Calculated properties

InGaZnO₄ (amorphous, low density, 4.75 g/cm³), O atom (bonded to 2 In and 2 Zn at 1.95 to 2.20 Å), sample 4, generated by quenching, no defect introduced
functional: HSE06 on r2SCAN geometries
remark: such values missed their lab check; a learned potential made the glass
C_Q (e²qQ/h) of ¹⁷O: -1.29 MHz